Calculated properties

We ran DFT-HSE06 on selenium substituting for oxygen in bixbyite indium oxide (charge +1, spin 1/2, about C1 symmetry, nucleus: Se with 1 O at 2.36 Å and 4 In at 2.42 to 2.90 Å, part of the defect and with the most spin) (remark: this charge is never the stable one; the isotropic part lacks core polarization; in a test radical the isotropic part was over 25% off the all-electron value) and found that its smallest-magnitude principal Se-77 HFCC is 163 MHz, its principal Se-77 HFCC of intermediate magnitude is 165 MHz and its selenium-77 hyperfine interaction tensor eigenvalue with the largest absolute value is 835 MHz. We ran HSE06+D3(BJ) on the O interstitial near the amorphous HfO2/monolayer MoS2 interface (0.1 Å into the monolayer MoS2 from interface 2, bonded to 3 Hf at charge +2, bonded to 3 Hf at charge -2) (remark: one site in one model; the defect moves or rebonds away from this site) and found that its total spin magnetic moment (q = +2) is 0.00 μ_B, its shortest bond length of the O atom, to Hf, charge state +2 is 2.006 angstrom and its Q(O) from IAO analysis, charge state +2 is -0.78 e. When the aqueous conversion of [Hf(C2H3O2)2(OH)4]²⁻ (pentagonal bipyramidal, singlet, ligand bound by 3 carboxyl O) to [Hf(C2H3O2)2(OH)4]²⁻ (octahedral, singlet, ligand bound by 2 carboxyl O) (ligand, in any protonation state: acetate) is calculated with ωB97M-V/SMD//B3LYP-D4 with 12 explicit outer waters and a learned potential's vibrations (remark: not checked against measurements; unsure by about 10 kJ/mol), the ΔG°(25 °C) is 2.0 kJ/mol. We ran PBEsol ΔSCF on r2SCAN+rVV10 geometries on a Hf atom (in C12H33HfN4; bonded to 4 N, and to 2 O of the surface) of reacted Hf(NEtMe)4 (turned into C12H33HfN4 (with H from the slab, on O)) on amorphous HfO2 surface at a coverage of 6.7 OH per nm² (adsorbate coverage of 0.42 per nm²) (remark: its lab check passed, but had no case like this; one small patch, and a learned potential made the glass; its calibration, in a metal, may not carry over; other products may be lower; less sure for a transition metal in a compound) and found that its Hf 4f7/2 binding energy (referenced to the vacuum level of the adsorbate-free surface, calibrated to one measured line) is 19.37 eV. When S on As's site next to a vacancy of In in CuAu-I ordered InGaAs2 in P-4m2 (an ordered alloy, in its lowest form at each charge) is calculated with DFT-HSE06 (remark: the spin is unsure; not checked against measurements), the relaxation volume ΔV_rel of the 0 charge state is -21.7 Å3, the rate of change of formation energy with (001) in-plane biaxial tensile strain at charge 0 is 160 meV/%, the lower limit over orientations of the formation energy vs. tensile strain slope, [100] uniaxial stress in the tetragonal setting, charge 0 is 44 meV/% and the max. dE_f/dε over orientations (uniaxial stress ∥ [100], tetragonal cell, tensile ε > 0, q = 0) is 112 meV/%. When N on P's site next to a vacancy of P in zinc-blende GaP in F-43m (charge 0, spin 1/2, about C1 symmetry, nucleus: Ga with 1 N at 2.06 Å and 2 P at 2.44 to 2.45 Å, with the most spin) is calculated with DD-PBE0 on HSE06 geometries (remark: this charge is never the stable one), the site spin magnetisation (Voronoi-cell integration) is 0.380 electrons. We ran rev-vdW-DF2 on an ordered monolayer of the phosphonic acid C11H25O4P (R-PO(OH)2 → RPO3H* + ½ H2, R = 11-hydroxyundecyl) on bare Ni(111) substrate (grafting density 3.21 molecules/nm², 1 per simulation cell) (remark: not checked against measurements) and found that its energy change per molecule on reaction of the gas with the uncoated surface (negative if energy is released) is -2.38 eV, its grafting energy per unit area from the vapour onto the ungrafted surface (negative = favourable) is -7.6 eV/nm² and its work function of the unfunctionalized surface is 5.38 eV. We ran DFT-r2SCAN on an O atom (bonded to 1 In and 2 Ga; 3.08 Å from the defect) at an O vacancy (charge 0; the missing O was bonded to 2 In and 2 Ga; nearest metals Ga at 1.3 Å, In at 1.9 Å, In at 2.2 Å, Ga at 2.6 Å and Ga at 3.6 Å) in indium gallium oxide (amorphous, 1 In per 1 Ga) (remark: such values missed their lab check; a learned potential made the glass) and found that its ¹⁷O quadrupole coupling C_Q (eQV_zz/h) is 6.23 MHz and its asymmetry parameter η of the electric field gradient tensor is 0.28. When the gas-phase dissociative electron attachment e⁻ + IrCp(CO)(thf) → Ir(CO)(thf) + Cp⁻ (thf: tetrahydrofuran) is calculated with r2SCAN-D4//ωB97X-D3(BJ) (remark: not checked against measurements), the 0 K thermochemical threshold energy is 1.07 eV. We ran r2SCAN+rVV10 on HfO2 in the antipolar Pbca structure, dual-substituted on the cation sublattice with 12.5% Sc and 6.25% W (fully relaxed, single Hf26Sc4W2O64 SQS) and found that its mean Bader net atomic charge on scandium is 2.14 e, its mean Bader net atomic charge on hafnium is 2.73 e, its mean Bader net atomic charge on tungsten is 3.14 e and its mean Bader net atomic charge on oxygen is -1.34 e. We ran DD-PBE0 on HSE06 geometries on Ag on Si's site next to interstitial H in diamond cubic Si in Fd-3m (charge 0, spin 1, about C3v symmetry, nucleus: Si with 4 Si at 2.34 to 2.36 Å, 3.71 Å from the atom with the most spin, mean of 9 alike) (remark: not fully relaxed; the isotropic part lacks core polarization) and found that its Fermi-contact hyperfine coupling a for silicon-29 is -8.90 MHz and its anisotropic ²⁹Si hyperfine constant b (A∥ = a + 2b) is -1.95 MHz. When random substitution of aluminum by phosphorus in nickel monoaluminide (NiAl) in Pm-3m, #221 (mean over directions with stationary atoms, defect-to-lattice-site ratio 2.8:100, or 6% of the aluminum positions) is calculated with r2SCAN + Kubo-Greenwood on PBEsol geometries, the ρ_0 is 7.2 μΩ-cm and the ρ_res/c (c = defect concentration) is 2.5 μΩ cm per % of sites. We ran DFT-r2SCAN on a single extra Co atom in B- and P-containing silicate glass (BPSG) with 3 B and 2 P per 14 Si (charge state 0, averaged over the lowest-energy site in each cell) (remark: this method missed its lab check; the glass is a bond-switching model) and found that its first-neighbour distance of the Co atom is 1.87 angstrom. We ran DFT-PBEsol on a (101) superlattice of rutile TiO2 and SiO2 (3 and 1 cation planes in turn, stress-free, space group P21/c, the ideal rutile cell's axes) (remark: the same calculation in PBEsol on the r2SCAN+rVV10 structure missed its lab check) and found that its ε_∞ along a is 6.21, its b-axis optical permittivity is 6.35 and its ε^∞_cc is 7.28. When initially bare anatase TiO2(001), after replacing 3.1 O per nm² by 2 F each (1.28 nm² cell) is calculated with r2SCAN+rVV10 (remark: from a provisional projection; the starting surface has a lower form), the pre-modification mean ICOHP of the back bonds to O that survive, at surface Ti that becomes bonded to 1 added F is -4.59 eV and the mean ICOHP of the intact Ti–O back bonds after modification, for surface Ti bonded to 1 added F is -4.67 eV. When the aqueous oxidation of the Si-Si bond of Si(OH)F-Si on an edge of a ten-atom cage cut from silicon and capped with H, as on a (100) face (a cluster model of silicon) by ClO⁻ (3 further explicit waters, etchant at 1 mol/L, multistep oxidation) is calculated with LC-ωPBE-D3(BJ)/SMD//B3LYP-D4 (remark: this method missed its lab check; no saddle was found, so a constrained structure stands in for it), the ΔG of TS1 for Si-O bond formation at 25 °C with respect to the separate reactants is 31.2 kJ/mol. We ran DFT-r2SCAN on a freestanding 1.31-nm-thick (110)-oriented thin film of Al3Ru2 in I4/mmm, #139 (thickness of 6 atomic planes) (remark: this method missed its lab check on elements' work functions) and found that its electron work function is 4.60 eV. We ran RPBE ΔSCF on r2SCAN+rVV10 geometries on a C atom (bonded to 2 C and F, and to W of the surface; one of 2 alike) of intact adsorbed hexafluorobutadiene on bare W(110) (coverage 0.88 per nm²) (remark: its lab check passed, but had no case like this; at best metastable, as a reacted form is lower) and found that its C 1s core-level binding energy (CLBE, Fermi-level reference, aligned to one measured peak) is 285.86 eV. When a Zn atom (neighbours O at 1.89, 2.00 and 2.00 Å; H at 1.66 Å; nearest metal Zn at 2.79 Å; 1.66 Å from the defect) at two interstitial H from a split H2 (charge 0; as one H on metal and a hydroxyl; the metals nearest to either H are Zn at 1.7 Å, Zn at 1.7 Å, Zn at 2.3 Å, Ga at 2.4 Å and Ga at 2.6 Å) in low-density a-InGaZnO4 (ρ = 5.53 g/cm³) is calculated with HSE06 ΔSCF on r2SCAN geometries (remark: not checked against measurements; a learned potential made the glass), the ΔE_B(Zn 2p) with respect to the pristine-film Zn average is -0.09 eV. We ran ωB97M-V/SMD//B3LYP-D4 on Sn–O bond cleavage in Sn(OH)3-OSn(OH)3 (a cluster model of SnO2) by H3PO4 in aqueous solution (6 added explicit waters, c(etchant) = 1 mol/L, via initial addition of the new group to the metal) (remark: this method missed its lab check; the metal has fewer neighbors than in many solids, so may react far more easily than its film; the metal may hold too few waters; ωB97M-V's barriers on metals are below measured ones; forms with a further bridge, which can be much lower, were left out) and found that its overall free-energy barrier ΔG‡ (25 °C, largest climb from the reactants or any earlier minimum) is 64.7 kJ/mol and its log10 of the Eyring rate constant per bond (s⁻¹) at 25 °C and 1 M etchant is 1.5. When the etch step (*N)2SiF2 + HF(g) + NH3(g) → (*N)SiF3 + *NH + NH3(g) (HF breaking the Si-N back bond, with NH3 as the proton's relay; once the site has reacted with 1 HF) on NH2/NH-terminated a-Si3N4 (4.3 NH2 nm⁻², 4.3 NH nm⁻²) (Si site with initial bond lengths Si-F 1.59, 1.60 Å and Si-N 1.71, 1.73 Å, breaking the 1.71 Å bond, 1.16 nm² cell) is calculated with r2SCAN+rVV10 (remark: one patch of a glass that a learned potential made; one site of one small amorphous model; the surface is metastable, as it has a lower form), the highest occupied level of the slab relative to the vacuum level before reaction is -5.00 eV and the slab conduction band minimum (CBM) including surface states, relative to vacuum, before reaction is -1.09 eV. When the band of the Si-O stretch of O bonded to Hf and Si (mixed with the Hf-O stretch of O bonded to Hf and Si; one mode per cell) at the reacting site before the step Hf-O-H* + InMe3 → Hf-O-InMe2* + CH4 (earlier: HfCl4 binds at O-H and loses Cl as HCl, then H2O replaces the grafted group's Cl with OH, releasing HCl (three times)) on α-cristobalite SiO2(101) with 4.9 single silanols per nm² (1.6 nm² cell) is calculated with rev-vdW-DF2 (remark: such values missed their lab check in r2SCAN+rVV10), the harmonic vibrational frequency is 1020 cm^-1. We ran PBEsol on r2SCAN+rVV10 geometries on a free-standing (111) film of 6 cation layers cut from polar orthorhombic (Pca21) HfO2 (polar axis c, with 1 × (OH⁻ added on the positive face and H⁺ added on the negative face), doped with 2 La for Hf and 1 O vacancy per 45 Å² cell, dopants in the outermost cation layer at the polarization's negative face) (remark: the same calculation in r2SCAN+rVV10 missed its lab check; includes a lasting rearrangement of the host) and found that its segregation energy, E(La at site) − E(La at slab centre) is -0.996 eV per La. We ran PBEsol on HSE06 geometries on Cd on Si's site in 4H-SiC in P63mc (4H polytype, charge 0, spin 1, on the hexagonal site of Si, about Cs symmetry) and found that its sum of C atomic spin populations is 1.69 electrons, its sum of Cd atomic spin populations is 0.15 electrons and its sum of Si atomic spin populations is 0.16 electrons.